Within r2SCAN+rVV10, a (010)-oriented surface of β-selenium dioxide (O-terminated, with SeO beneath) is found to have an outer atoms move out from slab middle (O) of 0.12 Å.

Within r2SCAN, an isolated Ga solute atom in ScRh₃Si₇ in R3̄c (remark: it replaces Si; with a chemical potential of 0.0 eV for the replaced atom) is found to have a heat of solution from its element of -0.29 eV.

La on Y's site in YPS4 in I41/acd (site 8a at 0 0.25 0.38, in the growth that favours it most) was studied in r2SCAN with HSE06 band edges, where its formation energy with Fermi level in mid gap equals 0.07 eV.

Within r2SCAN, the (001) surface of ZrGe2 in Cmcm (ending in half a plane of ZrGe2 over ZrGe2) is found to have a work function of 4.38 eV.

A magnesium atom occupying a copper lattice site in CuHg₂InS₄ in Pmn2₁ (in the growth regime where the defect forms most readily) was studied in r2SCAN with HSE06 band edges, where its formation energy with Fermi level in mid gap equals -0.15 eV.

Sr migration by the interstitial mechanism in Sr5(PO4)3F in P63/m (charge: 2, path: the easiest) was studied in HSE06 on a learned potential's paths, where its migration barrier equals 1.35 eV.

A random mixed crystal of Y₃.₈₃₃Sc₂.₁₆₇WO₁₂ in R3̄ was studied in HSE06, where its calculated band gap equals 4.66 eV.

A vacant oxygen site complexed with a titanium atom occupying a hafnium lattice site in monoclinic hafnium oxide in P2₁/c was studied in HSE06, where its binding energy (positive if they attract) (Ti_Hf(0) + v_O(+2) → Ti_Hf–v_O(+2)) equals 0.51 eV, its binding energy (positive if they attract) (Ti_Hf(0) + v_O(+1) → Ti_Hf–v_O(+1)) equals 1.06 eV, its binding energy (positive if they attract) (Ti_Hf(-1) + v_O(+1) → Ti_Hf–v_O(0)) equals 0.63 eV, its binding energy (positive if they attract) (Ti_Hf(-1) + v_O(0) → Ti_Hf–v_O(-1)) equals 0.17 eV and its binding energy (positive if they attract) (Ti_Hf(-2) + v_O(0) → Ti_Hf–v_O(-2)) equals 0.28 eV.